DFT results

compound, space group, system, measured, method, remark, result
Zr6AlGaP, P-6, -, -, AM05, doubtful: it includes the strain energy of another functional's geometry, formation energy from the elements -0.70 eV atom⁻¹
CuIn5Se8, "C2, monoclinic", "point defect Va_In^0 (site 2 of 4), 28-atom cell", -, DFT-PBEsol, -, mean outward displacement of first-shell atoms from the defect site -0.250 Å; maximum host-atom displacement 0.534 Å
BaGa3(10-11), "P63/mmc, hexagonal", 3.6 Å film, -, HISS+SOC, -, calculated energy gap 0.55 eV
Hf2TaNbGe2(100), "Immm, orthorhombic", 5.7 Å film, -, PET-MAD-S 1.6 (machine-learned potential), -, surface energy σ 2.43 J/m²
In2AlPAs2, P-3m1, "neutral P interstitial, 24-atom cell", -, TASK, -, density of states within about 0.4 eV of the Fermi energy 0.180 states/eV per atom
Sc4Ru3Ga(10-10), "R-3m, rhombohedral", 6.5 Å film, -, HSEsol, -, work function φ 3.57 eV
Au8Sn, "I4/mmm, tetragonal", -, -, DFT-r2SCAN, -, density of states within about 0.2 eV of the Fermi energy 0.284 states/eV per atom
SrPdGa2, R-3m, "(11-20) surface, 4.3 Å film", -, DFT-r2SCAN, -, work function φ 3.48 eV
1T-PtSe2, -, "point defect Au_Pt, 1 in 9", -, rev-vdW-DF2, -, energy of substitution 1.29 eV
Cu2In5GaP4S4, "I-42m, tetragonal", -, -, PET-OMAD-S (machine-learned potential), -, mean atomic volume 22.4 Å^3/atom
HfZrVS6, "R3, rhombohedral", -, -, r²SCAN+D3(BJ), -, density of states within about 0.2 eV of the Fermi energy 0.378 states/eV per atom; spin polarization near the Fermi level 93.36 %; maximum local spin moment 1.178 μ_B
AlAs, -, "point defect Sn_Al, 6.25% Sn", "undoped AlAs (zinc blende, F-43m): band gap = 2.15 eV (300 K, indirect)", DFT-r2SCAN, "doubtful: the moment doesn't fit the electron count, so bands are partly filled on this k-mesh", calculated widest DOS gap near the Fermi level E_F 1.569 eV; calculated gap between the highest occupied and lowest unoccupied levels 0.000 eV
W3Mo2Ge2Si8, "C2/m, monoclinic", "point defect In_Ge, 1 in 6", -, SevenNet-0 (machine-learned potential), -, energy of substitution 1.29 eV
Ba3SrSb4O14, Amm2, -, -, DFT-HSE06, -, calculated energy gap 0.00 eV
MnGa, "R-3m, rhombohedral", "point defect Si_Ga (site 1 of 3), 1 in 13", -, BEEF-vdW, doubtful, total spin magnetic moment of the cell 30.88 μ_B
Al4NP3, R3m, "(11-20) surface, 3.7 Å film", -, DFT-r2SCAN, -, calculated energy gap 2.78 eV
Y6Ge2SnSe3, P-1, -, -, r²SCAN+SOC, -, density of states within about 0.4 eV of the Fermi energy 0.221 states/eV per atom
MnFe4Ni5(110), "P4/m, tetragonal", 7.8 Å film, -, DFT-PBEsol, -, average nearest-neighbor distance ⟨d_NN⟩ 2.400 Å; slab thickness d between the centres of the outermost atoms 6.883 Å; minimum distance between any two atoms 2.336 Å
CsKS, P4/nmm, "neutral K vacancy, 24-atom cell", -, RS-DDH, "doubtful: the run may have ended in a false, metastable or unconverged electronic or spin state", calculated gap between the highest occupied and lowest unoccupied levels 0.000 eV
VSnO4(110), "I41md, tetragonal", 4.6 Å film, -, DFT-HSE06, -, magnetization M 0.08 μB per atom
Ti5NbRu6(001), "Immm, orthorhombic", 13.0 Å film, -, r²SCAN+SOC, -, density of states within about 0.2 eV of the Fermi energy 0.600 states/eV per atom
ordered In0.5Ga0.5As(100), "P-4m2, tetragonal", 14.5 Å film, -, AM05, -, ionization energy 4.68 eV
Y4N2STe2(110), "C2/m, monoclinic", 11.1 Å film, -, DFT-PBEsol, -, calculated energy gap 1.45 eV
ScZn2Ga, "P4/mmm, tetragonal", "point defect In_Ga, 1 in 8", -, DFT-HSE06, -, density of states within about 0.4 eV of the Fermi energy 0.451 states/eV per atom